First-principles data

Ca3BiP (Pnma) / r²SCAN+rVV10 shifted to the HSE06 gap / theoretical absorption threshold measured from the band-gap energy: 0.13 eV / E_onset (direct absorption, α = 10/μm): 2.11 eV / α_dir(589 nm): 9.7 per μm / theoretical maximum power conversion efficiency of a 0.5 μm thick solar cell from direct absorption: 28.4 %
RbNaCo2Cl8 (P1) / r²SCAN+U+rVV10 shifted to the HSE06 gap / theoretical absorption threshold measured from the band-gap energy: 0.01 eV / E_onset (direct absorption, α = 10/μm): 2.88 eV / α_dir(589 nm): 0.00 per μm / theoretical maximum power conversion efficiency of a 0.5 μm thick solar cell from direct absorption: 11.5 %
Cs4AgI2Cl (P2/m) / r²SCAN+rVV10 shifted to the HSE06 gap / theoretical absorption threshold measured from the band-gap energy: 0.03 eV / E_onset (direct absorption, α = 10/μm): 2.82 eV / α_dir(589 nm): 0.00 per μm / theoretical maximum power conversion efficiency of a 0.5 μm thick solar cell from direct absorption: 9.2 %
iridium sesquisulfide (R-3c) / r²SCAN shifted to the HSE06 gap / theoretical absorption threshold measured from the band-gap energy: 0.17 eV / E_onset (direct absorption, α = 10/μm): 2.37 eV / α_dir(589 nm): 0.00 per μm / theoretical maximum power conversion efficiency of a 0.5 μm thick solar cell from direct absorption: 16.8 %
Ca2AgBiSe4 (P2/m) / r²SCAN+rVV10 shifted to the HSE06 gap / theoretical absorption threshold measured from the band-gap energy: 0.34 eV / E_onset (direct absorption, α = 10/μm): 2.92 eV / α_dir(589 nm): 1.4 per μm / theoretical maximum power conversion efficiency of a 0.5 μm thick solar cell from direct absorption: 21.7 %
LaMgAuP2 (P3m1) / r²SCAN shifted to the HSE06 gap / theoretical absorption threshold measured from the band-gap energy: 0.68 eV / E_onset (direct absorption, α = 10/μm): 1.95 eV / α_dir(589 nm): 21 per μm / theoretical maximum power conversion efficiency of a 0.5 μm thick solar cell from direct absorption: 14.0 %
Ba2GaAsO (P21/m) / r²SCAN+rVV10 shifted to the HSE06 gap / theoretical absorption threshold measured from the band-gap energy: 0.17 eV / E_onset (direct absorption, α = 10/μm): 1.65 eV / α_dir(589 nm): 25 per μm / theoretical maximum power conversion efficiency of a 0.5 μm thick solar cell from direct absorption: 6.0 %
Rb6ZnFeO5 (Cm) / r²SCAN+U shifted to the HSE06 gap / theoretical absorption threshold measured from the band-gap energy: 0.19 eV / E_onset (direct absorption, α = 10/μm): 3.99 eV / α_dir(589 nm): 0.00 per μm / theoretical maximum power conversion efficiency of a 0.5 μm thick solar cell from direct absorption: 12.1 %